Formula	Symmetry	System	Method	Remark	ΔHf [eV/atom]
lithium lanthanum rhodium antimonide LiLaRhSb	F-43m	-	PET-OMAD-S (machine-learned potential)	-	-0.78
Zn₂SnSiN₄	I-4	-	PBEsol	-	-0.46
strontium platinum hydride SrPtH₄	Immm	-	PBEsol	-	-0.57
palladium tin telluride PdSnTe₄	C2/m	-	LDA	-	-0.23
Ga₃AlN₂SbP	Cm	-	r2SCAN-L	-	-0.18
barium rhodium silicide BaRhSi₂	R-3m	-	PET-OMAD-S (machine-learned potential)	-	-0.73
scandium gallium oxide Sc₃GaO	Pmmm	-	HSE06	doubtful: it includes the strain energy of another functional's geometry	-1.50
CsAuC2	P42/mmc	-	r2SCAN+SOC	-	0.05
SnSiTe3	P-31m	-	HSE06	doubtful: it includes the strain energy of another functional's geometry	-0.18
yttrium scandium boride YScB₄	Pmmm	(1,1) superlattice	PET-OMAD-S (machine-learned potential)	-	-0.73
cadmium mercury sulfide CdHgS₂	I-42d	-	PET-MAD-S 1.6 (machine-learned potential)	-	-0.53
calcium magnesium palladium germanide CaMgPd₂Ge₂	P-3m1	-	PBEsol	-	-0.69
Cs₂WOCl₅	I4mm	-	PBEsol	-	-1.67
Zr₃N₂O₃	Cmcm	-	r2SCAN+D3(BJ)-ATM	-	-2.93
CaLaZnNbO6	P1	-	r2SCAN	-	-3.01
In3BP3As	R3m	-	HSE06	-	-0.01